DFT results

With r²SCAN ΔSCF on r²SCAN+rVV10 geometries, we obtain for a surface Si atom (bonded to H and 2 Si, and to Sn of the adsorbate; 1.5 Å below the adsorbate-free surface's top heavy atom) beside reacted Sn(NMe2)4 (split into C6H19N3Sn (with H from the slab, on Si) and C2H6N (on Si)) on dimerized Si(100) (2×1) fully covered by OH/H pairs, one per dimer, with the OH groups in line along one side of the row (at a coverage of 0.85/nm²) (remark: its lab check passed, but had no case like this; other products may be lower) a Si 2p3/2 core-electron binding energy (CEBE) from the adsorbate-free substrate's vacuum level on a scale anchored to one measured line of 104.32 eV, a ΔBE(Si 2p3/2) vs. the substrate peak of 0.75 eV, an initial-state contribution to the substrate-referenced silicon 2p3/2 binding-energy shift of 0.62 eV and a final-state contribution to the Si 2p3/2 core-level shift relative to the substrate peak of 0.13 eV.

With r²SCAN ΔSCF on r²SCAN+rVV10 geometries, we obtain for a Si atom (in a molecule with no bond to the surface; bonded to 3 O and C) of intact adsorbed (3-aminopropyl)triethoxysilane on amorphous SiO₂ with 4.1 OH groups/nm² (at a coverage of 0.69/nm²) (remark: its lab check passed, but had no case like this; one small patch, and a learned potential made the glass; the surface is metastable, as it has a lower form) a Si 2p3/2 core-electron binding energy (CEBE) from the adsorbate-free substrate's vacuum level on a scale anchored to one measured line of 107.60 eV, a ΔBE(Si 2p3/2) vs. the substrate peak of -1.26 eV, an initial-state contribution to the substrate-referenced silicon 2p3/2 binding-energy shift of -1.14 eV and a final-state contribution to the Si 2p3/2 core-level shift relative to the substrate peak of -0.12 eV.